First-principles data

scandium monoselenide (P-6m2), Br_Se center, substituted fraction x = 1/18 / LDA / electronic density of states near the Fermi level (within about 0.4 eV): 1.014 states/eV per atom
Si4C3Ge (Pm) / SCAN / electronic density of states near the Fermi level (within about 0.4 eV): 0.085 states/eV per atom
MnCr2TeO8 (Cmmm), neutral V_O center (next to 1 Cr, 1 Mn and 1 Te), 24-atom host supercell / PBEsol (remark: not the ground state) / electronic density of states near the Fermi level (within about 0.4 eV): 0.343 states/eV per atom / spin polarisation near the Fermi level: 71.64 % / total magnetization of the cell: 16.02 μ_B / highest spin magnetic moment among all atomic sites: 3.038 μ_B
La2Au3Zn6 (P31m), neutral La_Zn center (8-fold site), 33-atom host supercell / BEEF-vdW / electronic density of states near the Fermi level (within about 0.4 eV): 0.592 states/eV per atom
LaPdCuZn (R3m), neutral V_Cu center, 32-atom host supercell / HSE06 / electronic density of states near the Fermi level (within about 0.4 eV): 0.508 states/eV per atom
HfCoSi (P4/nmm), neutral Si_Co center, 24-atom host supercell / r²SCAN+rVV10 / electronic density of states near the Fermi level (within about 0.4 eV): 0.510 states/eV per atom
copper (Fm-3m), Ge_Cu center, substituted fraction x = 1/27 / PBEsol / electronic density of states near the Fermi level (within about 0.4 eV): 0.316 states/eV per atom
NbAuAl (P-6m2), neutral Au_Nb center, 36-atom host supercell / PBEsol / electronic density of states near the Fermi level (within about 0.4 eV): 0.599 states/eV per atom
cobalt distannide (I4/mcm), Zr_Co center, substituted fraction x = 1/8 / AM05 / electronic density of states near the Fermi level (within about 0.4 eV): 0.624 states/eV per atom
Sc2Ru12P7 (P-6), neutral V_P center (5-fold site), 42-atom host supercell / r²SCAN+SOC / electronic density of states near the Fermi level (within about 0.4 eV): 0.579 states/eV per atom
NiAg11Sn4 (Pmm2) / HSE06 / electronic density of states near the Fermi level (within about 0.4 eV): 0.275 states/eV per atom
Sr2GeAsSb (P-1), Au substituting for Ge, 1 in 6 / PBEsol / electronic density of states near the Fermi level (within about 0.4 eV): 0.224 states/eV per atom
CrAu8 (I4/mmm), Pt_Au center (next to 10 Au and 2 Cr), substituted fraction x = 1/24 / r²SCAN+rVV10 / electronic density of states near the Fermi level (within about 0.4 eV): 0.340 states/eV per atom / spin polarisation near the Fermi level: 13.49 % / highest spin magnetic moment among all atomic sites: 3.982 μ_B
Ta12V (R-3m) / HSE06 / electronic density of states near the Fermi level (within about 0.4 eV): 0.628 states/eV per atom
MnCoPtZn (F-43m), Au_Co center, substituted fraction x = 1/8 / r2SCAN / electronic density of states near the Fermi level (within about 0.4 eV): 0.530 states/eV per atom / spin polarisation near the Fermi level: -28.51 % / highest spin magnetic moment among all atomic sites: 3.733 μ_B
NbTi2Si3C6 (P3m1), neutral V_Nb center, 48-atom host supercell / PBEsol / electronic density of states near the Fermi level (within about 0.4 eV): 0.169 states/eV per atom
Co5B2P (Fmmm) / r2SCAN / electronic density of states near the Fermi level (within about 0.4 eV): 0.564 states/eV per atom / spin polarisation near the Fermi level: -44.06 % / highest spin magnetic moment among all atomic sites: 1.306 μ_B
SrAg6Sn2 (P4/mmm) / BEEF-vdW / electronic density of states near the Fermi level (within about 0.4 eV): 0.305 states/eV per atom
CrWB8 (Pmmm) / OFR2 / electronic density of states near the Fermi level (within about 0.4 eV): 0.130 states/eV per atom
Sc3Si2 (P4/mbm), neutral V_Si center, 30-atom host supercell / HSE06 / electronic density of states near the Fermi level (within about 0.4 eV): 0.621 states/eV per atom
211 MAX phase vanadium aluminum carbide, Ir_V center, substituted fraction x = 1/16 / r²SCAN+SOC / electronic density of states near the Fermi level (within about 0.4 eV): 0.544 states/eV per atom
CaPt3B (P-6m2), neutral Pt-on-B antisite, 30-atom cell / HSE06 / electronic density of states near the Fermi level (within about 0.4 eV): 0.239 states/eV per atom
ZrPt6Zn5 (C2/m) / HSE06 / electronic density of states near the Fermi level (within about 0.4 eV): 0.195 states/eV per atom
Pd13In3 (Amm2) / r2SCAN / electronic density of states near the Fermi level (within about 0.4 eV): 0.753 states/eV per atom